Calculated properties

rhombohedral Al$_2$In$_3$AsSb$_4$ [R3m, #160], pressure: 1.5 GPa
functional: r2SCAN
remark: doubtful: the gap is so narrow that the bands may be crossed or inverted
calculated energy gap: 0.06 eV

tetragonal W$_4$Ta [I4/mmm, #139]
functional: mBEEF
density of states within about 0.2 eV of the Fermi energy: 0.302 states/eV per atom

tetragonal Pd$_2$Sc$_3$Mg [P4/mmm, #123]
functional: PET-MAD-S 1.6 (machine-learned potential)
shear modulus (VRH average): 27.85 GPa
E$_{VRH}$: 73.24 GPa
elastic constant C$_{11}$: 115.1 GPa
elastic constant C$_{12}$: 54.44 GPa
elastic constant C$_{13}$: 57.14 GPa
elastic constant C$_{33}$: 62.86 GPa

orthorhombic titanium monotelluride [Pnma, #62], lattice fixed to that of ZrTe
functional: LDA
density of states within about 0.4 eV of the Fermi energy: 0.893 states/eV per atom

tetragonal InAu$_2$Ni [P4/mmm, #123]
functional: HSEsol
calculated energy gap: 0.00 eV

triclinic NiSe$_6$Br$_2$ [P-1, #2]
functional: PBEsol
calculated lowest direct bandgap: 0.422 eV

Ba2GaAl [R3m], +4.5% biaxial strain in the (0001) plane
functional: LDA (VWN)
density of states within about 0.2 eV of the Fermi energy: 0.820 states/eV per atom

orthorhombic OsOI$_2$ [Immm, #71]
functional: HSE06+D3(BJ)
remark: without LO-TO splitting
highest phonon wavenumber at q = 0 (without LO–TO splitting): 828 1/cm

BaAgI3 [C2/m]
functional: r2SCAN
E$_f$: -1.49 eV per atom

cubic SrBaGe [F-43m, #216]
functional: vdW-DF2
v$_L$ (polycrystal): 3.102 km s⁻¹
isotropic aggregate V$_S$: 1.699 km s⁻¹
θ$_D$^el: 160.8 K

orthorhombic ordered YTe$_{0.75}$Se$_{1.25}$ [Fmm2, #42]
functional: r2SCAN+SOC
density of states within about 0.4 eV of the Fermi energy: 0.155 states/eV per atom

CdInPSe [R3m]
functional: PBEsol
θ$_D$^el: 235.1 K